Simulation summary

We ran DFT (r2SCAN) on LaPdBi2 (space group P4/nmm, No. 129) and found that its near-Fermi-level density of states (DOS, window half-width ≈ 0.2 eV) is 0.625 states/eV per atom.
We ran DFT (r2SCAN) on Cl_S in Na3VO3S (space group R3c, No. 161) (1 in 4) and found that its cell parameter a is 8.544 Å, its length of lattice vector c is 12.03 Å, its d_avg (doped site to nearest atom) is 2.345 Å and its change in average atomic volume is 0.145 %.
When InGa2P2Sb (space group Cm, No. 8) is calculated with PET-OMAD-S (machine-learned potential), the G_VRH is 32.36 GPa, the Young's modulus (Voigt–Reuss–Hill average) is 82.80 GPa, the Poisson's ratio (Voigt–Reuss–Hill average) is 0.279, the theoretical Vickers hardness (Hv, empirical model) is 4.887 GPa, the longitudinal wave velocity of the polycrystalline aggregate is 4.601 km/s and the shear sound speed (polycrystalline) is 2.547 km/s.
When Ca2SOCl2 (space group C2, No. 5) is calculated with rev-vdW-DF2 (remark: doubtful: the cell and its end members may not have kept one structure), the mixing energy relative to CaOCl and CaSCl in the C2/m structure is -43.03 meV atom⁻¹.
When Bi8Te9S3 (space group Pm, No. 6) is calculated with r2SCAN+D3(BJ), the electron effective mass m* is 0.24 m₀.
We ran HSEsol on Sr3Cd2P4 (space group C2/m, No. 12) and found that its theoretical largest spacing between adjacent energy levels near the Fermi level is 0.222 eV and its theoretical HOMO-LUMO gap is 0.222 eV.
We ran BLYP on a sheet of ScOBr (scandium oxybromide) and found that its conduction band minimum below the vacuum level is 3.81 eV.
We ran hybrid DFT (HSE06) on Cd5Zn2Te7 (space group R3m, No. 160) and found that its theoretical largest spacing between adjacent energy levels near the Fermi level is 1.552 eV and its theoretical HOMO-LUMO gap is 1.552 eV.